crystal, system, method, "r(F-Zn) at the TS, bond formed [angstrom]", "r(B-O) at the TS, bond formed [angstrom]", "boron-fluorine distance in the transition-state geometry, for the bond that breaks [angstrom]", ν_imag of the transition state (lower bound) [cm^-1]
"ZnO(10-10) (wurtzite, P6_3mc, bare surface)", "ligand transfer O* + BF3 → O-BF2* + F*, which hands F to a top Zn atom (originally bonded to 3 O), 1.34 nm² surface cell", r2SCAN+rVV10, 1.95, 1.38, 2.16, 111